DFT results

Compound  Theory  Remark  Result
In2S3(001) covered by CdO(100)  r²SCAN+rVV10  -  work of separation (WoS) 0.87 J m⁻²; minimum distance across the interface d_min 2.23 Å; interface dipole potential step ΔV -1.51 eV
tetragonal HfO2(001) covered by ZnF2(100)  r²SCAN+rVV10  -  work of separation (WoS) 1.66 J m⁻²; minimum distance across the interface d_min 1.89 Å; interface dipole potential step ΔV -0.07 eV
P6/mmm HfB2(11-20) on I41/a CaZnF4(001)  r²SCAN+rVV10  this method failed a lab check: work of separation  work of separation (WoS) 1.35 J m⁻²
Fm-3m CoSi2(110) on F-43m AlP(110)  r²SCAN+rVV10  this method failed a lab check: work of separation  work of separation (WoS) 2.21 J m⁻²
PbS(100) covered by ZrIr3(100)  r²SCAN+rVV10  this method failed a lab check: work of separation  work of separation (WoS) 2.11 J m⁻²
Sr3GeO(010) covered by InTe(100)  r²SCAN+rVV10  this method failed a lab check: work of separation  work of separation (WoS) 1.27 J m⁻²
MgF2(101) covered by rhombohedral InSe(0001)  r²SCAN+rVV10  -  work of separation (WoS) 0.22 J m⁻²; minimum distance across the interface d_min 2.97 Å; interface dipole potential step ΔV -0.33 eV
NaInSe2(10-14) covered by MoSi2(001)  r²SCAN+rVV10  this method failed a lab check: work of separation  work of separation (WoS) 0.84 J m⁻²
La(001) deposited on rock salt-type TiC(001)  r²SCAN+rVV10  -  interfacial cleavage energy 2.22 J m⁻²; adhesion energy Wad (capped at twice the metal's surface energy) 1.68 J m⁻²; contact angle 0 deg; interface distance d_int 2.42 Å
NiTiO3(0001) covered by RuAl(111)  r²SCAN+rVV10  this method failed a lab check: work of separation  work of separation (WoS) 2.28 J m⁻²
SiSe2(110) covered by HfB2(10-11)  r²SCAN+rVV10  this method failed a lab check: work of separation  work of separation (WoS) 0.67 J m⁻²
ZrSiO4(110) covered by TaRu(101)  r²SCAN+rVV10  this method failed a lab check: work of separation  work of separation (WoS) 1.86 J m⁻²
Hf5Al3N(10-10) covered by ScPt3(110)  r²SCAN+rVV10  -  work of separation (WoS) 4.92 J m⁻²; minimum distance across the interface d_min 2.43 Å; work function difference (film minus the substrate) 0.11 eV
Pm-3m AuZn(110) on F-43m AlP(110)  r²SCAN+rVV10  this method failed a lab check: work of separation  work of separation (WoS) 1.52 J m⁻²
Ta2C(0001) covered by PtTe(0001)  r²SCAN+rVV10  -  work of separation (WoS) 2.36 J m⁻²; minimum distance across the interface d_min 2.68 Å; work function difference (film minus the substrate) -0.19 eV
Al4C3(0001) covered by Ta(110)  r²SCAN+rVV10  this method failed a lab check: work of separation  work of separation (WoS) 2.29 J m⁻²